Simulation summary

| Crystal | Method | Remark | d(N–Si) in the adsorbate [Å] | Longest Si-H bond length in the adsorbate [Å] |
|---|---|---|---|---|
| SiH3N(C(CH3)(NCH(CH3)2))(CH(CH3)2) adsorbed on Ni/Si-terminated NiSi(010) (axes b < a < c) | rev-vdW-DF2 | a lower, chelated state may have been missed | 1.75 | 1.77 |